Simulation summary

cubic SrPd2(111)/monoclinic In2Ge2O7(110) by r²SCAN+rVV10 => shortest nearest-neighbor distance across the interface 2.11 Å, potential step due to the interface dipole -2.14 eV